DFT results

## CuAlSeTe in Cc, no. 9
PET-OMAD-S (machine-learned potential) results
bulk modulus: 62 GPa

## NiCu3Ag2 in P-3m1, no. 164
PET-OMat-S (machine-learned potential) results
bulk modulus: 126 GPa

## HfCuSn in P-6m2, no. 187
SevenNet-l3i5 (machine-learned potential) results
bulk modulus: 117 GPa

## Sc2MnOs2Sn in P-3m1, no. 164
PBEsol results
bulk modulus: 161 GPa

## HgZn5Se2Te4 in P3m1, no. 156
Stillinger-Weber (force field) results
bulk modulus: 59 GPa

## BaPtZn2Si in I4mm, no. 107
HSE06 results
bulk modulus: 72 GPa

## LiIBr2 in P63/mmc
SevenNet-l3i5 (machine-learned potential) results
bulk modulus: 15 GPa

## SrLa2S2H4 in I4/mmm, no. 139
SOGGA results
bulk modulus: 68 GPa

## Nb2AsP in Pmc21, no. 26
PBEsol results
bulk modulus: 160 GPa

## TiTaMoRh in F-43m
PBEsol results
bulk modulus: 232 GPa

## In2Ga2AlAs5 in R3m, no. 160
PET-OMat-S (machine-learned potential) results
bulk modulus: 55 GPa

## La2Rh in Pnnm
HSE06 results
bulk modulus: 38 GPa

## Hf2SiGe in Pmn21, no. 31
PET-MAD-S 1.6 (machine-learned potential) results
bulk modulus: 136 GPa

## Ca2RhNi2 in Immm
PBEsol results
bulk modulus: 86 GPa

## NbMoPt6 in P-6m2, no. 187
PET-OMat-S (machine-learned potential) results
bulk modulus: 245 GPa

## InAl3P2Bi2 in Cmm2, no. 35
PBEsol results
bulk modulus: 57 GPa